Computed values

Compound  Space group  Case  Functional  Surface energy σ [J/m2]
Hf4N3  I4/mmm  (100) surface, 4.5 Å film  MACE-MPA-0 (machine-learned potential)  1.62
CoNiGeSi(010) surface  Pmc2_1  film thickness 17.5 Å  PET-OMat-S (machine-learned potential)  1.88